DFT results

monoclinic O3SiZn [C2/m, monoclinic] by HSE06@PBE → calculated min. direct gap 4.552 eV